First-principles data

## Li6Ba [No. 123]
r2SCAN meta-GGA results
maximum zone-center phonon frequency without the nonanalytic correction: 355 cm^-1
frequency of the lowest-lying optical mode: 27 cm^-1
in-phase vibration frequency of Ba and its periodic replicas: 38 cm^-1

## PaGe [No. 225]
r2SCAN meta-GGA results
magnetic moment per atom: 0.00 Bohr magnetons per atom

## PbBeO2 [No. 20]
r2SCAN meta-GGA results
E_f: -1.85 eV atom⁻¹

## CaRhGeH [No. 129]
DFT (PBE) results
ρ: 5.50 g/cc
signed distance to the hull of all other phases (positive above): 21 meV per atom
cohesive energy Ec: 4.10 eV atom⁻¹
Fermi-level density of states: 0.21 per eV per atom

## tetragonal MnCuAs
DFT (PBE) results
magnetic moment per atom: 0.00 Bohr magnetons per atom

## Ca3La2YO3(BO3)3 [No. 1]
HSE06 hybrid DFT results
calculated band gap: 5.68 eV

## Zr3NiIr2Bi3 [Imm2]
DFT (PBEsol) results
E_f: -0.54 eV atom⁻¹

## Nb2Ni7Ga5 [No. 164]
r2SCAN meta-GGA results
modulus of rigidity: 66 GPa
Young's modulus: 176 GPa

## Li3AlW2O9 [P3c1]
r2SCAN meta-GGA results
average volume per atom: 9.6 A^3/atom

## Ba2AgO3(OH) [No. 8]
r2SCAN meta-GGA results
average volume per atom: 16.9 A^3/atom

## Mg4ScPS4 [Pm]
r2SCAN meta-GGA results
E_f: -1.64 eV atom⁻¹

## HCl [No. 176]
r2SCAN+rVV10 results
E_f: -0.61 eV atom⁻¹

## MgCoSb [No. 216]
r2SCAN meta-GGA results
calculated band gap: 0.00 eV

## NbTe4I [No. 12]
r2SCAN+D4 results
ρ: 5.30 g/cc
signed distance to the hull of all other phases (positive above): 35 meV per atom

## MgP2H2F10 [No. 2], gap: G0W0
the Bethe-Salpeter equation (on r2SCAN's bands) results
S1 exciton binding energy (BSE): 3.049 eV
E(first bright exciton) − E(S1): 0.000 meV
energy spacing from the lowest singlet exciton (S1) to the first nondark one: 0.000 meV
total oscillator strength of the lowest bright exciton: 2.24 per nm³
f_osc (first bright exciton, optimal polarization): 6.7 per nm³
E(S1) − E(T1): 933.3 meV

## HgHCO3 [No. 2]
HSE06+D3 results
calculated band gap: 4.59 eV